Computed values

Compound & Case & Theory & Remark & Core-level Hf 4f7/2 binding energy (from the vacuum level of the adsorbate-free surface, calibrated to one measured line) [eV] \\
\hline
fluorinated monoclinic HfO$_{2}$($\bar{1}$11) surface (18.3 F/nm²) & surface Hf atom (bonded to 4 F and 4 O; 2.3 Å below the adsorbate-free surface's top heavy atom) beside intact adsorbed HF, adsorbed at a surface density of 0.76 × 10¹⁴ per cm² & r²SCAN ΔSCF on r²SCAN+rVV10 geometries & its lab check passed, but had no case like this; the surface is metastable, as it has a lower form; its calibration, in a metal, may not carry over; a bond of the surface opens; less sure for a transition metal in a compound & 25.05 \\